Relaxed structures from a DFT study of V at the coincidence interface of Mo(110) with bcc Ta(110)

They can include metastable forms and reference structures, such as a clean host or a free molecule. Learned potentials proposed many of the starting structures, and made any amorphous part.

A slab (Mo54Ta32V), relaxed in r2SCAN with the first 17 atoms held:
87
Lattice="8.1857 0 0 -2.7286 7.7175 0 0 0 35.09" pbc="T T F"
Ta 0.708 0.125 13.314
Ta 3.364 1.287 13.292
Ta 6.138 2.074 13.314
Ta 0.764 3.126 13.301
Ta 3.575 4.18 13.314
Ta 6.35 4.964 13.292
Ta 0.819 6.128 13.314
Ta 3.491 6.987 13.344
Mo 4.412 0.63 15.666
Mo 1.676 0.697 15.743
Mo 7.089 0.718 15.71
Mo 3.439 3.192 15.743
Mo 6.141 3.328 15.743
Mo -0.281 5.822 15.743
Mo 2.494 5.797 15.71
Mo 5.173 5.881 15.666
Mo 0.693 3.268 15.888
Ta 4.871 0.214 6.508
Ta 7.597 1.195 6.509
Ta 2.141 2.145 6.512
Ta 4.862 3.117 6.508
Ta -0.602 4.087 6.508
Ta 2.131 5.036 6.511
Ta 4.853 6.016 6.505
Ta -0.596 6.976 6.507
Ta 0.762 0.215 8.708
Ta 3.49 1.192 8.712
Ta 6.222 2.143 8.707
Ta 0.77 3.117 8.717
Ta 3.502 4.09 8.711
Ta 6.234 5.041 8.708
Ta 0.777 6.017 8.709
Ta 3.499 6.975 8.706
Ta 4.85 0.233 11.01
Ta 7.582 1.181 11.013
Ta 2.122 2.16 11.031
Ta 4.867 3.118 11.015
Ta -0.584 4.075 11.019
Ta 2.136 5.059 11.021
Ta 4.874 6.005 11.006
Ta -0.597 6.973 11.014
Mo 2.557 1.945 17.947
Mo 3.428 7.117 17.944
Mo -0.212 1.975 17.963
Mo 5.262 1.97 17.959
Mo 1.607 4.545 17.959
Mo -1.165 4.576 17.955
Mo 4.324 4.551 17.971
Mo -2.039 7.131 17.966
Mo 0.708 7.105 17.963
Mo 1.603 0.68 20.17
Mo 4.335 0.686 20.18
Mo 7.064 0.687 20.185
Mo 0.703 3.255 20.176
Mo 3.429 3.265 20.17
Mo 6.153 3.257 20.178
Mo -0.211 5.833 20.175
Mo 2.517 5.832 20.185
Mo 5.239 5.834 20.18
Mo -0.219 1.973 22.407
Mo 2.517 1.97 22.431
Mo 5.246 1.969 22.405
Mo -1.124 4.546 22.41
Mo 1.601 4.549 22.407
Mo 4.332 4.538 22.408
Mo -2.028 7.121 22.408
Mo 0.701 7.115 22.405
Mo 3.426 7.115 22.41
Mo 1.626 0.713 24.622
Mo 7.071 0.697 24.645
Mo 3.405 3.228 24.622
Mo 6.145 3.247 24.644
Mo -0.207 5.842 24.645
Mo 2.506 5.816 24.645
Mo 5.241 5.831 24.621
Mo 4.356 0.669 24.663
Mo 0.674 3.272 24.663
V 2.516 1.969 26.649
Mo 5.269 1.941 26.789
Mo -0.243 2.001 26.785
Mo 4.321 4.524 26.791
Mo 1.569 4.56 26.786
Mo -2.022 7.135 26.791
Mo 0.729 7.1 26.789
Mo -1.155 4.565 26.885
Mo 3.451 7.096 26.888
Mo 5.237 5.832 28.576
